{"formula": "BiH3", "sg": "Ama2", "xc": "sX-LDA", "volume per atom [Å^3/atom]": 16.3}
{"formula": "Ti3C2N", "sg": "Immm", "xc": "PET-OMat-S (machine-learned potential)", "remark": "without LO-TO splitting", "highest-frequency Γ mode without LO–TO splitting [cm⁻¹]": 662}
{"formula": "C2Cr3N5Zr4", "sg": "R3m", "xc": "r²SCAN", "average DOS within approximately ±0.4 eV of the Fermi level [states/eV per atom]": 0.324, "spin polarization ratio near the Fermi energy [%]": 29.45, "largest atomic spin magnetic moment [Bohr magnetons]": 2.782}
{"formula": "Au6Ni5", "sg": "Immm", "xc": "MACE-MPA-0 (machine-learned potential)", "remark": "without LO-TO splitting", "highest-frequency Γ mode without LO–TO splitting [cm⁻¹]": 198}
{"formula": "FeVP2O8F2", "sg": "P-1", "xc": "GAM", "magnetic moment per atom [Bohr magnetons per atom]": 0.36}
{"formula": "Co2PtAl3", "sg": "P4/mmm", "xc": "DFT-LDA", "average DOS within approximately ±0.2 eV of the Fermi level [states/eV per atom]": 0.354, "Voigt–Reuss–Hill shear modulus [GPa]": 104.8, "aggregate Young's modulus Y (VRH) [GPa]": 268.8, "elastic stiffness constant C11 [GPa]": 374.8, "elastic stiffness constant C12 [GPa]": 88.76, "elastic stiffness constant C13 [GPa]": 167.1}
{"formula": "AgCo", "sg": "P4/nmm", "xc": "MACE-MPA-0 (machine-learned potential)", "Voigt–Reuss–Hill shear modulus [GPa]": 39.85, "aggregate Young's modulus Y (VRH) [GPa]": 106.6, "elastic stiffness constant C11 [GPa]": 181.2, "elastic stiffness constant C12 [GPa]": 56.84, "elastic stiffness constant C13 [GPa]": 94.92, "elastic stiffness constant C33 [GPa]": 127.6}
{"formula": "cobalt monoboride", "sg": "I41/amd", "case": "under biaxial strain of +1% in the (001) plane", "xc": "r²SCAN", "out-of-plane strain ε_⊥ for the (001) orientation [%]": -0.746}
{"formula": "In3Al2N4Sb", "sg": "R3m", "case": "at 1.5 GPa", "xc": "DFT-LDA", "volume per atom [Å^3/atom]": 16.0}
{"formula": "BeSe4Zn3", "sg": "P-43m", "case": "uniaxial strain ε = +1.5% along [001]", "xc": "DFT-LDA", "harmonic mean of the directional hole effective masses [m_e]": 0.296}
{"formula": "MgAlInSiO6", "sg": "R3", "xc": "RPA@r²SCAN", "formation enthalpy [eV atom⁻¹]": -2.79}
{"formula": "Li2S6Sc2Si", "sg": "Cc", "xc": "MACE-MPA-0+D3(BJ) (machine-learned potential)", "remark": "doubtful: it relaxed to a cell whose proportions differ from the given one's by over 8%", "volume per atom [Å^3/atom]": 20.1}